DFT results

Within the study of a molecule's splitting in DFT (r2SCAN, on a path from the gas that only a learned potential relaxed), the (221) surface of Ti8C3N2 (space group C2/m) (remark: on (221)) is found to have a barrier to splitting gaseous H2O in r2SCAN of 0.00 eV.
Within r2SCAN, a (0001)-oriented surface of HfRe<sub>2</sub> (space group P6<sub>3</sub>/mmc, hexagonal) (remark: on (0001), with the saddle 0.99 eV below the gas) is found to have a barrier to splitting gaseous H2O in r2SCAN of 0.00 eV.
A (201)-oriented surface of TiV<sub>2</sub>O<sub>4</sub> (space group Cmmm, orthorhombic) was studied in r2SCAN (remark: on (201), O next to V, H to Ti), where its barrier to splitting gaseous H2O in r2SCAN equals 0.91 eV, its barrier to splitting adsorbed H2O in r2SCAN equals 1.76 eV and its transition-state energy for splitting H2O in r2SCAN equals 0.91 eV.
A (010)-oriented surface of Y<sub>3</sub>Ni (space group Pnma, orthorhombic) was studied in r2SCAN (remark: on (010), with the saddle 0.95 eV below the gas), where its barrier to splitting gaseous H2O in r2SCAN equals 0.00 eV.
Within r2SCAN, the (10-10) surface of Ta8Sn (space group R-3) (remark: on (10−10), with the saddle 0.68 eV below the gas) is found to have a barrier to splitting gaseous H2O in r2SCAN of 0.00 eV.
A (110)-oriented surface of Nb<sub>6</sub>Co<sub>16</sub>Ge<sub>7</sub> (space group Fm-3m, cubic) was studied in r2SCAN (remark: on the Co side of (110), with the saddle 0.63 eV below the gas), where its barrier to splitting gaseous H2O in r2SCAN equals 0.00 eV.
The (110) surface of YZr2N3 (space group I4/mmm) was studied in r2SCAN (remark: on (110), with the saddle 0.67 eV below the gas), where its barrier to splitting gaseous H2O in r2SCAN equals 0.00 eV.
A (10-14)-oriented surface of LaNi<sub>2</sub>Si (space group R-3m, rhombohedral) was studied in r2SCAN (remark: on (10−14), with the saddle 0.73 eV below the gas), where its barrier to splitting gaseous H2O in r2SCAN equals 0.00 eV.
A (110)-oriented surface of bcc columbium was studied in r2SCAN (remark: on (110), with the saddle 0.48 eV below the gas), where its barrier to splitting gaseous H2O in r2SCAN equals 0.00 eV.
Within r2SCAN, the (001) surface of ThNi2In (space group Pmma) (remark: on (001), with the saddle 0.05 eV below the gas) is found to have a barrier to splitting gaseous H2O in r2SCAN of 0.00 eV.
Within r2SCAN, a (10-12)-oriented surface of ScHf<sub>2</sub>N<sub>3</sub> (space group P-3m1, trigonal) (remark: on (10−12), with the saddle 0.48 eV below the gas) is found to have a barrier to splitting gaseous H2O in r2SCAN of 0.00 eV.
A (11-20)-oriented surface of NbW<sub>4</sub> (space group R-3m, rhombohedral) was studied in r2SCAN (remark: on (11−20), with the saddle 0.37 eV below the gas), where its barrier to splitting gaseous H2O in r2SCAN equals 0.00 eV.